{"compound": "LuNi5", "space_group": "P6/mmm", "method": "DFT-r2SCAN", "remark": "doubtful: it includes the strain energy of another functional's geometry", "ΔEf [eV atom⁻¹]": -0.3}